DFT results

Task: estimate the r2SCAN meta-GGA result for an O atom (bonded to 2 In and 1 Ga; 2.96 Å from the defect) at an O vacancy holding one H (charge -1; as H on metal; the missing O was bonded to 2 In and 1 Zn; nearest metals Zn at 1.8 Å, In at 2.3 Å, In at 2.3 Å, Ga at 3.2 Å and Ga at 3.7 Å) in amorphous InGaZnO4 of low density (4.75 g/cm³) (remark: not checked against measurements; a learned potential made the glass; metals trap two of the electrons, and in HSE06 such forms are almost never as stable as charge +1; without the cell's charged background, about 0.2 eV higher per unit of positive charge; with the core hole its sign may differ).
Answer: O 1s binding energy shift without final-state effects, relative to the O average in the defect-free film -0.40 eV and initial-state O 1s core-level binding energy shift relative to the same atom in the defect-free structure -0.06 eV

Q: What does r2SCAN meta-GGA give for an O atom (bonded to 1 Ga and 2 Zn; 3.35 Å from the defect) at interstitial H (charge -1; as a hydroxyl; nearest metals Zn at 2.3 Å, Zn at 2.4 Å, Ga at 2.5 Å, Zn at 2.5 Å and Zn at 2.6 Å) in amorphous Ga-Zn oxide (Ga:Zn = 1:5) (remark: not checked against measurements; a learned potential made the glass; it may ionize in a larger cell; metals trap two of the electrons, and in HSE06 such forms are almost never as stable as charge +1; includes a lasting rearrangement of the glass; without the cell's charged background, about 0.2 eV higher per unit of positive charge; with the core hole its sign may differ)?
A: The O 1s binding energy shift without final-state effects, relative to the O average in the defect-free film is -0.24 eV and the initial-state O 1s core-level binding energy shift relative to the same atom in the defect-free structure is -0.08 eV.

Task: estimate the r2SCAN meta-GGA result for an O atom (bonded to 2 In and 1 Ga; 2.72 Å from the defect) at interstitial H (charge -1; as H on metal; nearest metals Ga at 1.6 Å, Zn at 2.4 Å, In at 2.7 Å, In at 3.3 Å and In at 3.3 Å) in amorphous In-Ga-Zn-O (In:Ga:Zn = 2:1:1) (remark: not checked against measurements; a learned potential made the glass; usually not the lowest form at this charge; without the cell's charged background, about 0.2 eV higher per unit of positive charge; with the core hole its sign may differ).
Answer: O 1s binding energy shift without final-state effects, relative to the O average in the defect-free film -0.21 eV and initial-state O 1s core-level binding energy shift relative to the same atom in the defect-free structure -0.35 eV

Task: estimate the r2SCAN meta-GGA result for an O atom (bonded to 4 In; 3.23 Å from the defect) at an O vacancy (charge +2; the missing O was bonded to 2 In, 1 Ga and 1 Zn; nearest metals Zn at 2.0 Å, In at 2.3 Å, In at 2.4 Å, Ga at 2.5 Å and Ga at 2.7 Å) in amorphous In-Ga-Zn-O (In:Ga:Zn = 4:2:3) (remark: not checked against measurements; a learned potential made the glass; without the cell's charged background, about 0.2 eV higher per unit of positive charge; with the core hole its sign may differ).
Answer: O 1s binding energy shift without final-state effects, relative to the O average in the defect-free film 0.15 eV and initial-state O 1s core-level binding energy shift relative to the same atom in the defect-free structure 0.09 eV

Task: estimate the r2SCAN meta-GGA result for an O atom (bonded to 1 In and 2 Ga; 2.81 Å from the defect) at an O vacancy holding one H (charge +1; as H on metal; the missing O was bonded to 3 Ga; nearest metals Ga at 1.9 Å, Ga at 2.1 Å, Ga at 2.3 Å, In at 3.0 Å and Ga at 3.4 Å) in In-Ga-O in the amorphous phase (In:Ga at. ratio 1:5) (remark: not checked against measurements; a learned potential made the glass; without the cell's charged background, about 0.2 eV higher per unit of positive charge; with the core hole its sign may differ).
Answer: O 1s binding energy shift without final-state effects, relative to the O average in the defect-free film -0.34 eV and initial-state O 1s core-level binding energy shift relative to the same atom in the defect-free structure 0.24 eV